HSE06 ΔSCF on r2SCAN+rVV10 geometries run on hydroxylated m-HfO2(-111) slab with 2.3 singly coordinated and 2.3 bridge-bonded OH groups per nm² of surface, surface Hf atom (bonded to 6 O, and to I of the adsorbate; 1.8 Å below the adsorbate-free surface's top heavy atom) beside the adsorbed product of the step O-H* + O-HfI3* → (O)2HfI2* + HI (earlier: HfI4 binds at O-H and loses I as HI), adsorbate coverage of 0.76 per nm² (remark: its lab check passed, but had no case like this; the product may have lower forms; less sure for a transition metal in a compound) finished: Hf 4f7/2 CLS relative to the substrate component = 0.07 eV